2H-MoS2 in P63/mmc, N on S's site next to Ti on Mo's site, 2H polytype, at the measured lattice, charge -1
functional: r²SCAN
remark: such values missed their lab check, which had only other elements
initial-state Mo 3d BE shift vs. the perfect crystal (avg. of 2 atoms, 2.4 Å from defect center): -0.47 eV
S 2p initial-state CLS (binding-energy scale, perfect-crystal reference) of one atom at a distance of 2.4 Å from the defect centre: -1.02 eV
initial-state S 2p BE shift vs. the perfect crystal (avg. of 2 atoms, 2.7 Å from defect center): -0.79 eV
initial-state S 2p BE shift vs. the perfect crystal (avg. of 2 atoms, 3.2 Å from defect center): -0.84 eV
initial-state Mo 3d BE shift vs. the perfect crystal (avg. of 2 atoms, 3.4 Å from defect center): -0.48 eV
initial-state S 2p BE shift vs. the perfect crystal (avg. of 2 atoms, 3.4 Å from defect center): -0.49 eV